{"formula": "CoIr", "sg": "P63/mmc", "xc": "r2SCAN meta-GGA", "lead of the best altermagnetic order over the best other [meV per magnetic atom]": -68.9}
{"formula": "VO2", "sg": "Pbcn", "xc": "r2SCAN+U", "lead of the best altermagnetic order over the best other [meV per magnetic atom]": -74.0}
{"formula": "GeV2O5", "sg": "C2/c", "xc": "r2SCAN meta-GGA", "lead of the best altermagnetic order over the best other [meV per magnetic atom]": -46.6}
{"formula": "Ti3O5", "sg": "Cc", "xc": "r2SCAN+U", "lead of the best altermagnetic order over the best other [meV per magnetic atom]": -4.3}
{"formula": "Ir2FeGa", "sg": "P4/mcc", "xc": "r2SCAN meta-GGA", "lead of the best altermagnetic order over the best other [meV per magnetic atom]": 16.9, "mean altermagnetic splitting [eV]": 0.069, "largest altermagnetic splitting [eV]": 0.60, "spin polarisation of a current along its best direction [%]": 69}
{"formula": "Co3Ga4", "sg": "P4/mmm", "xc": "r2SCAN meta-GGA", "lead of the best altermagnetic order over the best other [meV per magnetic atom]": -27.8}
{"formula": "Cu2SiO4", "sg": "I-42m", "xc": "r2SCAN+U", "lead of the best altermagnetic order over the best other [meV per magnetic atom]": -10.2}
{"formula": "CuSiO3", "sg": "Pmma", "xc": "r2SCAN+U+rVV10", "lead of the best altermagnetic order over the best other [meV per magnetic atom]": -0.4}
{"formula": "MnGeO4", "sg": "I41md", "xc": "r2SCAN+U", "lead of the best altermagnetic order over the best other [meV per magnetic atom]": -2.7}
{"formula": "MnGeO3", "sg": "R3c", "xc": "r2SCAN meta-GGA", "lead of the best altermagnetic order over the best other [meV per magnetic atom]": -7.4}
{"formula": "AlVO3", "sg": "R3c", "xc": "r2SCAN+U", "lead of the best altermagnetic order over the best other [meV per magnetic atom]": -29.5}
{"formula": "CuMnWO5F", "sg": "Pna21", "xc": "r2SCAN+U", "lead of the best altermagnetic order over the best other [meV per magnetic atom]": -7.4}
{"formula": "MoSbO4", "sg": "Cc", "xc": "r2SCAN+U", "lead of the best altermagnetic order over the best other [meV per magnetic atom]": -41.6}
{"formula": "Mo2O5", "sg": "P-1", "xc": "r2SCAN+U", "lead of the best altermagnetic order over the best other [meV per magnetic atom]": -200.8}
{"formula": "FeVO(PO4)", "sg": "C2/c", "xc": "r2SCAN+U", "lead of the best altermagnetic order over the best other [meV per magnetic atom]": -8.1}
{"formula": "V2MoO6", "sg": "P21/c", "xc": "r2SCAN+U", "lead of the best altermagnetic order over the best other [meV per magnetic atom]": -10.8}